Simulation summary

At the rev-vdW-DF2 level, Sn4AsF4Cl [Cm] ((010)-plane biaxial strain: +1%) shows a longest distance from Sn to its first shell of neighbours of 2.945 Å and a strain normal to the (010) plane of -0.549 %.

At the LDA (VWN) level, TiS2 (titanium disulfide) [P-3m1] (+2.4% biaxial (0001) strain at constant perpendicular cell length) shows a mean Fermi velocity of 2.949 10⁵ m/s.

At the WC level, cubic perovskite STO (remark: doubtful) shows a hole mass (harmonic mean over directions) of 1.118 m_e.

According to SCAN, SnGeS2 [Cmc21] has an electron effective mass of 0.29 electron masses.